Computed values

C$_{14}$H$_{11}$Cl$_{2}$N [P2$_{1}$, No. 4] by r²SCAN+rVV10 => hole mass (along b) 1.7 m_e
Cl$_{4}$I$_{2}$Zn$_{3}$ [P-4m2, No. 115] by r²SCAN+rVV10 => hole mass (in the ab plane) 0.60 m_e
Cl$_{6}$MgScTl [P-31c, No. 163] by r²SCAN+rVV10 => hole mass (in the ab plane) 1.1 m_e, hole mass (along c) 0.59 m_e
C18H16CdN14O2 [P-1] by r²SCAN+rVV10 => hole mass (at 8° from [111]) 2.6 m_e, hole mass (at 20° from [10−1]) 4.8 m_e, hole mass (at 20° from [01−1]) 11 m_e